Calculations on neutral In on the Ni site (In_Ni) (next to 2 Au, 3 In and 3 Sn) in trigonal InAuNiSn (space group P3m1) (periodic cell with 36 atoms) with DFT (PBEsol) yield a density of states within about 0.4 eV of the Fermi energy of 0.428 states/eV per atom.

Calculations on a neutral vacancy on the Ge sublattice (V_Ge) in tetragonal Mn3Ge (space group I4/mmm) (periodic cell with 32 atoms) with DFT (r2SCAN) yield a density of states within about 0.4 eV of the Fermi energy of 0.586 states/eV per atom, a spin polarisation in the vicinity of the Fermi level of -35.69 %, a total spin moment m_s of the cell of 12.82 Bohr magnetons and a maximum spin magnetic moment on a single atom of 3.750 Bohr magnetons.